When Zn3O2Se (P21) (no spin) is calculated with r2SCAN+rVV10, the formation energy is -1.30 eV/atom.

We ran r2SCAN+rVV10 on Ga2Ge3Bi5 (P1) and found that its formation energy is 0.04 eV/atom.

When Ti5O8 (R3) is calculated with r2SCAN+U, the formation energy is -3.16 eV/atom.

When CrGe4 (P4/mmm) is calculated with DFT (r2SCAN), the formation energy is 0.22 eV/atom.

We ran r2SCAN+rVV10 on AuSbS3 (P-1) and found that its formation energy is -0.08 eV/atom.

When Mg3Sc2Te6 (Cm) is calculated with r2SCAN+rVV10, the formation energy is -1.13 eV/atom.

We ran DFT (r2SCAN) on Sr2La2O5 (Cmcm) and found that its formation energy is -3.31 eV/atom.

We ran DFT (r2SCAN) on CaB2O4 (P21) and found that its formation energy is -2.88 eV/atom. As measured, CaB2O4 (Pbcn) has a formation enthalpy of -2031 kJ/mol, or -3.0071 eV/atom (298 K).

When Cu3OsO6 (Ia-3) is calculated with r2SCAN+U, the formation energy is -0.91 eV/atom.

When NbSe (P21/m) (no spin) is calculated with r2SCAN+rVV10, the formation energy is -0.89 eV/atom.

We ran DFT (r2SCAN) on WMo2N6 (R32) and found that its formation energy is -0.39 eV/atom.

When Ca13Zr6O18 (R-3) is calculated with DFT (r2SCAN), the formation energy is -2.97 eV/atom.